clean (10-10) surface of β-Si<sub>3</sub>N<sub>4</sub>, surface N atom (bonded to 2 Si, and to Hf of the adsorbate; level with the adsorbate-free surface's top heavy atom; one of 2 alike) beside reacted HfCl4 (split into Cl2Hf (on N and Si) and 2 × Cl (on Si)), coverage 0.76 per nm² | r2SCAN ΔSCF on r2SCAN+rVV10 geometries (remark: its lab check passed, but had no case like this; other products may be lower) | N 1s BE (vs. E<sub>vac</sub> of the adsorbate-free surface, one-point calibration to experiment) 403.09 eV | N 1s BE shift from the substrate signal -0.42 eV | ΔBE_initial(N 1s) vs. substrate peak -0.16 eV | final-state (screening) contribution to the N 1s binding energy shift from the substrate line -0.26 eV